DFT results

- As2 Ga1 In2 N1 (Imm2), +1.6% biaxial strain in the (010) plane: GGA-PBE density of states within about 0.2 eV of the Fermi level 0.104 states/eV per atom, energy relative to the unstrained cell 4.040 meV/atom, mean in-plane stress, positive in tension 1.838 GPa
- intermetallic Ru₂PtNi (P4mm): r²SCAN density of states within about 0.2 eV of the Fermi level 1.172 states/eV per atom, mean Fermi velocity 3.929 10⁵ m/s
- tungsten carbide (WC) (P6₃mc): LDA density of states within about 0.2 eV of the Fermi level 0.254 states/eV per atom, mean Fermi velocity 3.352 10⁵ m/s
- Ta₂NbSi₆ (tantalum niobium silicide) (C222): BLYP density of states within about 0.2 eV of the Fermi level 0.334 states/eV per atom
- Ti₂MoN₃ (titanium molybdenum nitride) (P3̄m1), at 3 GPa: LDA density of states within about 0.2 eV of the Fermi level 0.502 states/eV per atom
- D022 TaAl3 (I4/mmm): GGA-PBE density of states within about 0.2 eV of the Fermi level 0.155 states/eV per atom, mean Fermi velocity 3.499 10⁵ m/s
- MoReTe₄ (molybdenum rhenium telluride) (P6̄m2), at 0.5 GPa: rVV10 density of states within about 0.2 eV of the Fermi level 0.588 states/eV per atom, spin polarisation near the Fermi level 23.84 %, largest spin moment on one atom 0.414 μB
- PtSeTe (P3m1), -3.6% biaxial strain in the (10-10) plane, other dimensions held: rev-vdW-DF2 density of states within about 0.2 eV of the Fermi level 0.355 states/eV per atom, mean in-plane stress, positive in tension -7.059 GPa
- intermetallic RuCo (C2/m), +2.25% uniaxial strain along [010], other dimensions held: GGA-PBE density of states within about 0.2 eV of the Fermi level 1.305 states/eV per atom, mean Fermi velocity 2.991 10⁵ m/s, spin polarisation near the Fermi level 5.90 %, largest spin moment on one atom 1.102 μB, energy relative to the unstrained cell 7.296 meV/atom, uniaxial stress, positive in tension 8.469 GPa
- TaMo3 (P4/mmm), on the lattice of WMo3: r²SCAN density of states within about 0.2 eV of the Fermi level 0.441 states/eV per atom
- Ba2TiNbO6 (P4/mmm), at 7.5 GPa: GGA-PBEsol density of states within about 0.2 eV of the Fermi level 0.187 states/eV per atom
- Ni4MgGe (P-6m2), at 10 GPa: GGA-PBEsol density of states within about 0.2 eV of the Fermi level 0.593 states/eV per atom
- Ag2Cl (P-3m1): r2SCAN+rVV10 density of states within about 0.2 eV of the Fermi level 0.160 states/eV per atom, mean Fermi velocity 9.015 10⁵ m/s
- vanadium disulfide (VS₂), two-dimensional (2D) nanosheet: GGA-PBEsol (remark: doubtful) density of states within about 0.2 eV of the Fermi level 0.752 states/eV per atom, largest spin moment on one atom 0.113 μB
- intermetallic HfWNi₂ (Pmmm): WC density of states within about 0.2 eV of the Fermi level 0.962 states/eV per atom, mean Fermi velocity 3.625 10⁵ m/s
- Ag3AuCu2Sn2 (Amm2): rSCAN density of states within about 0.2 eV of the Fermi level 0.262 states/eV per atom